formula  space group  system  theory  remark  result
SnGeS2Se2  P3m1  neutral Se-on-Ge antisite, 24-atom cell  r2SCAN+D3(BJ)  -  computed maximum gap around the Fermi energy 0.507 eV; computed HOMO-LUMO energy gap ΔEHL 0.507 eV
AlAsCdSe  R3m, no. 160  Ga dopant on an Al site, 1 in 7  vdW-DF-cx  -  computed maximum gap around the Fermi energy 1.071 eV; computed HOMO-LUMO energy gap ΔEHL 1.071 eV
ZnPbF6  R-3  -  DFT-HSE06  doubtful  computed maximum gap around the Fermi energy 4.013 eV
NaIn2GaI4  P2/m  neutral Na-on-Ga antisite, 32-atom cell  DFT-HSE06  -  computed maximum gap around the Fermi energy 2.158 eV; computed HOMO-LUMO energy gap ΔEHL 2.158 eV